First-principles data

decomposition of adsorbed CHCCCCH to adsorbed CHCCC and adsorbed CH on the Mo(110) surface | RPBE//rev-vdW-DF2 (remark: not checked against measurements) | reaction energy with each species adsorbed separately -0.75 eV
bare Ru(0001) slab, reaction [C6H13S]* + RuO4 → [C6H13S]ORuO3* at a full inhibitor layer of hexanethiol (bound by HexSH → C6H13S* + ½ H2; 5.7 per nm²), lateral cell area: 1.57 nm² | rev-vdW-DF2//r²SCAN+rVV10 (remark: not checked against measurements) | reaction energy from the separated reactants to the adsorbed products -1.30 eV